First-principles data

crystal	space group	system	method	result
TaWMo	-	(100) thin film, slab thickness of about 13 Å	HSE	density of states within about 0.2 eV of the Fermi level 0.625 states/eV per atom
AgFeO2	-	(001) film, about 10 Å thick (on the ordered crystal's own axes)	GGA-PBEsol	density of states within about 0.2 eV of the Fermi level 0.387 states/eV per atom; spin polarisation near the Fermi level -73.30 %; largest spin moment on one atom 2.449 μB
ZrNiCuAl	F-43m	Ga substituting for Al, 1 in 8	GGA-PBEsol	density of states within about 0.4 eV of the Fermi level 0.466 states/eV per atom
Sc2ZrZn	P4/mmm	(110) surface, 4.5 Å film	HSE	work function 3.39 eV
CaLaRh$_4$In$_2$	P$\bar{6}$m2, #187	$\mathrm{La_{In}}^{0}$ defect, cell size N$_{atoms}$ = 32	r²SCAN	mean outward shift of the defect site's first shell of neighbours 0.027 Å; largest shift of a host atom 0.348 Å
BaMgAg(100) slab	I4/mmm, #139	7.1 Å thick	r²SCAN	density of states within about 0.2 eV of the Fermi level 0.690 states/eV per atom
CeRh$_2$B$_2$C(100) slab	I4/mmm, #139	5.7 Å thick	GGA-PBEsol	surface energy 2.30 J/m²
Zr$_2$S(11$\bar{2}$0) slab	P$\bar{3}$m1, #164	7.0 Å thick	HISS	density of states within about 0.2 eV of the Fermi level 0.510 states/eV per atom
TaMo$_3$S$_3$Se$_5$	P3m1, #156	$\mathrm{Cu_{i}}^{0}$ defect, cell size N$_{atoms}$ = 36	rev-vdW-DF2	density of states within about 0.4 eV of the Fermi level 0.221 states/eV per atom
Pd$_4$Ga$_3$Sn	R3, #146	-	SG4	density of states within about 0.4 eV of the Fermi level 0.216 states/eV per atom
Sm$_2$OS$_2$	P2$_1$/c, #14	-	GGA-PBEsol	shortest distance between two atoms 2.261 Å
gamma titanium aluminide	-	$\mathrm{Ge_{Al}}$ defect, substituted fraction x = 1/16	r2SCAN+rVV10	density of states within about 0.4 eV of the Fermi level 0.779 states/eV per atom